DFT results

rearranged form of bare monoclinic HfO2(001), after replacing 0.9 O per nm² by S, reaction O(surface) + 1/2 S2(g) → S(surface) + 1/2 O2(g), 1.05 nm² slab cell by RPBE//r2SCAN+rVV10 (remark: not checked against measurements) -> mean reaction energy between zero coverage and this coverage 1.47 eV